DFT results

MACE-MPA-0 (machine-learned potential) predicts that Ba2SnGe (space group Amm2) (+2.25% biaxial strain in the (001) plane) (remark: without LO-TO splitting) has an ω_max(Γ) of 137 cm⁻¹.
HSE06 predicts that ordered Cd0.6Hg0.4S (space group No. 160) (-3% [0001] uniaxial strain, lateral dimensions fixed) has a computed smallest direct gap of 1.179 eV, a strain-induced change in total energy of 6.959 meV atom⁻¹ and a σ_uniaxial (tensile > 0) of -2.901 GPa.
MACE-MPA-0 (machine-learned potential) gives Ta2Nb2AsN3 (space group No. 25) (-0.8% (001) biaxial strain) (remark: doubtful: it relaxed to a cell whose proportions differ from the given one's by over 8%) a strain-induced change in total energy of 1.919 meV atom⁻¹ and a mean in-plane stress (negative in compression) of -3.003 GPa.
rVV10 predicts that cubic GeTe (space group Fm-3m) has a calculated density of 5.883 g/cm^3, an average nearest-neighbor distance of 3.046 Å, a cell length a of 6.092 Å and a mean distance d_avg of the 6 nearest atoms from the Te site of 3.046 Å. In the lab, it shows a density of 6.19 g/cm³ (β, cubic) and a = 5.996 Å (rock salt).